CHGNet 0.3.0 (machine-learned potential) predicts that LaYAl₂S₆ in #155 (-2.4% biaxial strain in the (0001) plane) has a ΔE vs. the undeformed cell of 8.132 meV atom⁻¹ and a direction-averaged in-plane stress σip (positive for tension) of -2.542 GPa.
RPBE predicts that TiSiO₄ in #65 (-2.25% uniaxial strain along [100], other dimensions held) has a ΔE vs. the undeformed cell of 7.578 meV atom⁻¹ and an applied uniaxial stress (σ > 0 for tension) of -11.35 GPa.
PET-OMat-S+D3(BJ) (machine-learned potential) gives HfZrSe₄ in #164 (+1.5% biaxial strain in the (0001) plane) a ΔE vs. the undeformed cell of 4.530 meV atom⁻¹ and a direction-averaged in-plane stress σip (positive for tension) of 1.932 GPa.
PET-OMat-S (machine-learned potential) gives Mn₂STe in #166 (-1.2% uniaxial strain along [0001]) a ΔE vs. the undeformed cell of 0.971 meV atom⁻¹ and an applied uniaxial stress (σ > 0 for tension) of -1.253 GPa.
EAM (force field) gives PtCu2 in P-3m1 (+1.5% biaxial strain in the (0001) plane, other dimensions held) a ΔE vs. the undeformed cell of 5.900 meV atom⁻¹ and a direction-averaged in-plane stress σip (positive for tension) of 4.866 GPa.
PET-OMAD-S (machine-learned potential) predicts that Al₅PAs₄ in #160 (+1% biaxial strain in the (0001) plane) has a ΔE vs. the undeformed cell of 2.105 meV atom⁻¹ and a direction-averaged in-plane stress σip (positive for tension) of 1.493 GPa.
Stillinger-Weber (force field) gives Hg4S2TeSe in P-4m2 (+1.2% biaxial strain in the (110) plane) a ΔE vs. the undeformed cell of 1.589 meV atom⁻¹ and a direction-averaged in-plane stress σip (positive for tension) of 0.756 GPa.
MACE-MPA-0 (machine-learned potential) gives Al₈C₃Si₃ in #8 (+3% biaxial strain in the (001) plane) a ΔE vs. the undeformed cell of 9.018 meV atom⁻¹ and a direction-averaged in-plane stress σip (positive for tension) of 2.650 GPa.
DFT-PBEsol predicts that BaTiO₃ in #20 (+2.4% biaxial strain in the (001) plane, other dimensions held) (remark: doubtful) has a ΔE vs. the undeformed cell of 12.76 meV atom⁻¹.
PET-OMat-S (machine-learned potential) gives Cu₂GaInSe₄ in #82 (+2.4% biaxial strain in the (001) plane) a ΔE vs. the undeformed cell of 5.143 meV atom⁻¹ and a direction-averaged in-plane stress σip (positive for tension) of 1.418 GPa.
CHGNet 0.3.0 (machine-learned potential) gives LaNi4Cu in P-6m2 (+0.5% uniaxial strain along [0001]) a ΔE vs. the undeformed cell of 0.149 meV atom⁻¹ and an applied uniaxial stress (σ > 0 for tension) of 0.644 GPa.
MACE-MPA-0 (machine-learned potential) gives Na2LaNdO4 in I-4m2 (+1% uniaxial strain along [110]) a ΔE vs. the undeformed cell of 0.700 meV atom⁻¹ and an applied uniaxial stress (σ > 0 for tension) of 1.390 GPa.
DFT-PBE predicts that AlTaO4 in Pbcn (-3% biaxial strain in the (100) plane, other dimensions held) (remark: doubtful) has a ΔE vs. the undeformed cell of 34.70 meV atom⁻¹.
SevenNet-l3i5 (machine-learned potential) predicts that Mg2InAl3O8 in R-3m (-1.5% biaxial strain in the (10-10) plane) has a ΔE vs. the undeformed cell of 4.975 meV atom⁻¹ and a direction-averaged in-plane stress σip (positive for tension) of -5.053 GPa.
DFT-PBE gives Cd₈S₄Se₃Te in #6 (+2% uniaxial strain along [001]) a ΔE vs. the undeformed cell of 1.984 meV atom⁻¹ and an applied uniaxial stress (σ > 0 for tension) of 1.127 GPa.
PET-OMAD-S+D3(BJ) (machine-learned potential) gives CaMg₂Sb₂ in #164 (+1% uniaxial strain along [11-20], other dimensions held) a ΔE vs. the undeformed cell of 0.704 meV atom⁻¹ and an applied uniaxial stress (σ > 0 for tension) of 0.855 GPa.
CHGNet 0.3.0 (machine-learned potential) gives β-CoAl (+1% biaxial strain in the (001) plane, other dimensions held) a ΔE vs. the undeformed cell of 2.609 meV atom⁻¹ and a direction-averaged in-plane stress σip (positive for tension) of 3.651 GPa.
MACE-MPA-0+D3(BJ) (machine-learned potential) predicts that LaYSc₂O₆ in #164 (+3.6% shear strain between [11-20] and [0001]) has a ΔE vs. the undeformed cell of 4.608 meV atom⁻¹ and a shear component of the stress tensor of 2.872 GPa.
MACE-MPA-0 (machine-learned potential) gives Ga6N5P in Cm (+4.5% biaxial strain in the (001) plane, other dimensions held) a ΔE vs. the undeformed cell of 38.47 meV atom⁻¹ and a direction-averaged in-plane stress σip (positive for tension) of 9.503 GPa.
PET-MAD-S 1.6 (machine-learned potential) gives MgZn₃O₄ in #156 (+0.5% biaxial strain in the (0001) plane) a ΔE vs. the undeformed cell of 0.398 meV atom⁻¹ and a direction-averaged in-plane stress σip (positive for tension) of 1.074 GPa.
PET-MAD-S 1.6 (machine-learned potential) gives B2 NiAl in Pm-3m (-2% biaxial strain in the (110) plane) a ΔE vs. the undeformed cell of 10.20 meV atom⁻¹ and a direction-averaged in-plane stress σip (positive for tension) of -7.285 GPa.
PET-OMat-S+D3(BJ) (machine-learned potential) predicts that an isolated sheet of BiOI (+3% uniaxial strain along a shortest lattice vector) has a ΔE vs. the undeformed cell of 5.180 meV atom⁻¹ and a 2D uniaxial stress σ (positive in tension) of 2.091 N/m.
GFN1-xTB (tight binding) predicts that In5GaN6 in Pmm2 (+1.5% biaxial strain in the (001) plane) has a ΔE vs. the undeformed cell of 2.450 meV atom⁻¹ and a direction-averaged in-plane stress σip (positive for tension) of 1.578 GPa.
PET-MAD-S 1.6 (machine-learned potential) predicts that Ga5AsSb4 in R3m (+2% biaxial strain in the (10-10) plane) has a ΔE vs. the undeformed cell of 7.348 meV atom⁻¹ and a direction-averaged in-plane stress σip (positive for tension) of 2.058 GPa.